Calculated properties

When an As_N center in GaN (q = 0) is calculated with r2SCAN (remark: such values missed their lab check, which had only other elements), the Ga 2p binding-energy shift from the defect-free crystal in the initial-state approximation (average of 4 atoms 2.3 Å from the defect center) is 0.10 eV, the Ga 2p binding energy shift relative to defect-free bulk in the initial-state approximation (single atom 3.2 Å from the defect centre) is 0.14 eV and the Ga 2p binding energy shift relative to defect-free bulk in the initial-state approximation (single atom 3.7 Å from the defect centre) is 0.06 eV.